Calculated properties

underdense amorphous InGaZnO4 of density 5.24 g/cm³, O atom (bonded to 2 In and 1 Zn; 2.73 Å from the defect) at an O vacancy holding one H (charge +1; as H on metal; the missing O was bonded to 1 In and 2 Zn; nearest metals In at 1.9 Å, Zn at 2.2 Å, Zn at 2.3 Å, Zn at 3.3 Å and In at 4.1 Å) by DFT-r2SCAN (remark: such values missed their lab check; a learned potential made the glass; includes a lasting rearrangement of the glass) => oxygen-17 quadrupolar coupling C_Q 6.22 MHz, quadrupole asymmetry parameter η 0.28
amorphous In-Ga-Zn oxide (In:Ga:Zn = 3:1:2), O atom (bonded to 2 Ga and 1 Zn; 2.56 Å from the defect) at an O vacancy (charge +2; the missing O was bonded to 1 In, 1 Ga and 2 Zn; nearest metals Ga at 1.9 Å, In at 2.4 Å, Zn at 2.4 Å, Zn at 2.9 Å and Zn at 3.0 Å) by HSE06 on r2SCAN geometries (remark: such values missed their lab check; a learned potential made the glass; includes a lasting rearrangement of the glass) => oxygen-17 quadrupolar coupling C_Q 3.38 MHz